DFT results

trigonal AlScIn₂N₄ [P3m1] by GW (G0W0 from PBE) -> theoretical smallest valence-to-conduction band gap at the same k-point 1.507 eV
SnSiGe2 [P-4m2] by HSE06 (remark: doubtful: the step to a band edge, which was taken from another method's bands, may not hold here) -> theoretical smallest valence-to-conduction band gap at the same k-point 0.943 eV